Calculated properties

BiTl₂YSeS₃ (Pm, #6) was studied in DFT (LDA) (remark: doubtful: it includes the strain energy of another functional's geometry), where its energy of mixing from YTl2BiS4 and YTl2BiSe4 in the P2/m structure equals 7.001 meV/atom.
Within LAK, BiTl₂YSe₂S₂ (P2/m, #10) is found to have an energy of mixing from YTl2BiS4 and YTl2BiSe4 in the P2/m structure of 3.587 meV/atom.